Simulation summary

[r2SCAN on HSE06 geometries] 4H-SiC (space group P63mc), Pd on Si's site, 4H polytype, charge 0, spin 1, on the hexagonal site of Si, about Cs symmetry, nucleus: C with 3 Si at 1.86 to 1.89 Å and 1 Pd at 2.03 Å, 2.03 Å from the atom with the most spin, mean of 2 alike (remark: the ground state is unsure; in a test radical the isotropic part was over 25% off the all-electron value): isotropic HFCC for ¹³C = 10.3 MHz, anisotropic ¹³C HFC A_aniso (A∥ = A_iso + 2A_aniso) = 5.31 MHz
[r2SCAN on HSE06 geometries] C (space group Fd-3m), Pt on C's site, charge -2, spin 1, about C3v symmetry, nucleus: C with 4 C at 1.54 to 1.56 Å, 2.98 Å from the atom with the most spin, mean of 3 alike (remark: the ground state is unsure; in a test radical the isotropic part was over 25% off the all-electron value): isotropic HFCC for ¹³C = 6.36 MHz, anisotropic ¹³C HFC A_aniso (A∥ = A_iso + 2A_aniso) = -0.48 MHz